Formula & Space group & Functional & Result \\
\hline
HgAu$_{2}$S$_{2}$ & P2$_{1}$2$_{1}$2$_{1}$ & r²SCAN with spin-orbit coupling & Rashba parameter at the conduction band minimum (r2SCAN) 0.30 eV Å; r²SCAN single-axis weight of the spin polarisation at the bottom of the conduction band 52 %; overall uniaxial spin fraction at the conduction band minimum in r²SCAN 52 %; valley splitting at the valence band maximum (r2SCAN) 0.000 meV \\
BiTeBr & P3m1 & r²SCAN with spin-orbit coupling & Rashba parameter at the conduction band minimum (r2SCAN) 2.15 eV Å; r²SCAN single-axis weight of the spin polarisation at the bottom of the conduction band 50 %; overall uniaxial spin fraction at the conduction band minimum in r²SCAN 50 %; valley splitting at the valence band maximum (r2SCAN) 0.000 meV \\
CaBi$_{2}$SeS$_{3}$ & R3m & r²SCAN with spin-orbit coupling & Rashba parameter at the conduction band minimum (r2SCAN) 0.92 eV Å; r²SCAN single-axis weight of the spin polarisation at the bottom of the conduction band 50 %; overall uniaxial spin fraction at the conduction band minimum in r²SCAN 50 %; valley splitting at the valence band maximum (r2SCAN) 0.000 meV \\
Tl2HgSe4 & Cmc21 & r²SCAN with spin-orbit coupling & Rashba parameter at the conduction band minimum (r2SCAN) 0.86 eV Å; r²SCAN single-axis weight of the spin polarisation at the bottom of the conduction band 58 %; overall uniaxial spin fraction at the conduction band minimum in r²SCAN 57 %; valley splitting at the valence band maximum (r2SCAN) 0.000 meV \\
BiTeI & P3m1 & r²SCAN with spin-orbit coupling & Rashba parameter at the conduction band minimum (r2SCAN) 3.03 eV Å; r²SCAN single-axis weight of the spin polarisation at the bottom of the conduction band 50 %; overall uniaxial spin fraction at the conduction band minimum in r²SCAN 50 %; valley splitting at the valence band maximum (r2SCAN) 0.000 meV \\
Pb$_{5}$Ta$_{2}$O$_{8}$I$_{4}$ & P1 & r²SCAN with spin-orbit coupling & Rashba parameter at the conduction band minimum (r2SCAN) 1.66 eV Å; r²SCAN single-axis weight of the spin polarisation at the bottom of the conduction band 89 %; overall uniaxial spin fraction at the conduction band minimum in r²SCAN 69 %; valley splitting at the valence band maximum (r2SCAN) 0.000 meV \\
K$_{2}$TlBiCl$_{6}$ & Pc & r²SCAN with spin-orbit coupling & Rashba parameter at the conduction band minimum (r2SCAN) 0.17 eV Å; r²SCAN single-axis weight of the spin polarisation at the bottom of the conduction band 74 %; overall uniaxial spin fraction at the conduction band minimum in r²SCAN 69 %; valley splitting at the valence band maximum (r2SCAN) 0.000 meV \\
Cu$_{2}$GaAlSe$_{4}$ & Pc & r²SCAN with spin-orbit coupling & Rashba parameter at the conduction band minimum (r2SCAN) 0.07 eV Å; r²SCAN single-axis weight of the spin polarisation at the bottom of the conduction band 54 %; overall uniaxial spin fraction at the conduction band minimum in r²SCAN 54 %; valley splitting at the valence band maximum (r2SCAN) 0.000 meV \\
Hg$_{3}$S$_{2}$F$_{2}$ & I2$_{1}$3 & r²SCAN with spin-orbit coupling & Rashba parameter at the conduction band minimum (r2SCAN) 0.01 eV Å; valley splitting at the valence band maximum (r2SCAN) 0.000 meV \\
Li$_{4}$ScMgBi$_{3}$ & C222$_{1}$ & r²SCAN with spin-orbit coupling & Rashba parameter at the conduction band minimum (r2SCAN) 0.19 eV Å; r²SCAN single-axis weight of the spin polarisation at the bottom of the conduction band 64 %; overall uniaxial spin fraction at the conduction band minimum in r²SCAN 64 %; valley splitting at the valence band maximum (r2SCAN) 0.000 meV \\
NiZr2S4 & Cm & r²SCAN with spin-orbit coupling & Rashba parameter at the conduction band minimum (r2SCAN) 0.10 eV Å; r²SCAN single-axis weight of the spin polarisation at the bottom of the conduction band 57 %; overall uniaxial spin fraction at the conduction band minimum in r²SCAN 55 %; valley splitting at the valence band maximum (r2SCAN) 0.000 meV \\
TlS & C2 & r²SCAN with spin-orbit coupling & Rashba parameter at the conduction band minimum (r2SCAN) 0.60 eV Å; r²SCAN single-axis weight of the spin polarisation at the bottom of the conduction band 84 %; overall uniaxial spin fraction at the conduction band minimum in r²SCAN 83 %; valley splitting at the valence band maximum (r2SCAN) 0.000 meV \\